Simulation summary

- interstitial O near the Al2O3/Ga-terminated GaAs(001) interface, 8.1 Å into the GaAs from interface 2, the lower cation-terminated (001) face of GaAs against Al2O3, bonded to 1 As + 1 Ga at charge 0, bonded to 4 Ga at charge -2: HSE06 hybrid DFT (remark: one site in one model; one charge is only metastable; this method missed its lab check) defect transition level (0/-1) above E_V of GaAs 2.22 eV, E_C − E_t (0/-1, GaAs) -0.97 eV, 0/-1 CTL referenced to the VBM of amorphous Al2O3 5.02 eV, E_c − E(0/-1), amorphous Al2O3 0.42 eV